First-principles data

Ir(111), with a quarter layer of O in fcc hollows (2×2), surface Ir atom (bonded to O and 9 Ir, and to Cr of the adsorbate; 1.2 Å below the adsorbate-free surface's top heavy atom; one of 2 alike) beside reacted Cr(CO)6 (split into C4CrO4 (on Ir), CO2 (with O from the slab, with no bond to the surface) and CO (on Ir)), coverage 0.98 per nm²
functional: PBEsol ΔSCF on r2SCAN+rVV10 geometries
remark: its lab check passed, but had no case like this; other products may be lower
core-level Ir 4f7/2 binding energy (from the Fermi level, calibrated to one measured line): 60.60 eV
core-level Ir 4f7/2 binding-energy shift (relative to the substrate's own line): -0.21 eV